* Ag2Sn2SiGeSe8 (space group C2): LDA (remark: doubtful: it includes the strain energy of another functional's geometry) formation energy -0.17 eV per atom
* Ca4AuZn (space group P4/mmm), neutral vacancy on the Au sublattice (VAu), 24-atom cell, from the pure elements: vdW-DF-C09 formation energy 1.97 eV
* Cd5ZnSe4Te2 (space group Cm), neutral Se vacancy (site 1 of 4), 36-atom cell, from the pure elements: HSE formation energy 3.10 eV
* Pb3SnSe2Te2 (space group Cm), (010) surface, 6.6 Å film: GGA-PBEsol surface energy 0.46 J/m²
* HfNb2VN4 (space group P3m1), (11-20) face, 5.9 Å film: PET-OMat-S (machine-learned potential) surface energy 2.00 J/m²
* TiNi (space group Cmcm): HSE (remark: doubtful: it includes the strain energy of another functional's geometry) formation energy -0.36 eV per atom [experiment: TiNi (B2, Pm-3m): formation enthalpy -67 kJ/mol, or -0.347 eV/atom]
* Al25Te2P27 (space group R3m), far pair: r²SCAN+D3(BJ)-ATM (remark: doubtful) interaction energy of the pair (negative for attraction) -0.130 eV
* α-Zn3V2O8, substitutional Au on the Zn site (Au_Zn) (site 2 of 2), 1 in 6: HSE lattice constant a 6.105 Å, lattice constant b 11.58 Å, lattice constant c 8.528 Å, mean distance from the doped site to its 6 nearest neighbours 2.285 Å, change in volume per atom 3.585 %
* CaAuBi2 (space group I4/mmm), (100) face, 9.4 Å film: HSE calculated band gap 0.00 eV
* SnGe3S2Se2 (space group R3m), (11-20) face, 5.9 Å film: LDA surface energy 0.52 J/m²
* Sn3CdTe4 (space group Cmmm): GGA-PBEsol bulk modulus 50 GPa
* In2GaP2As (space group Cm), (010) face, 8.2 Å film: HSE electron affinity 3.66 eV
* BaLaAuTe3 (space group Cmcm), neutral Au on the La site (AuLa), 36-atom cell, from the pure elements: HSE (remark: doubtful: it includes the strain energy of another functional's geometry) formation energy 6.95 eV
* ordered TaW2.5Mo0.5 (space group Pbam), neutral vacancy on the W sublattice (VW) (site 2 of 3), 32-atom cell, from the pure elements: r²SCAN+SOC formation energy 4.93 eV
* CaRhGeSi2 (space group I4mm): WC calculated band gap 0.00 eV
* CoPt3 (space group Pm-3m), (111) surface, 8.8 Å film: optB88-vdW net magnetic moment 0.69 μB per atom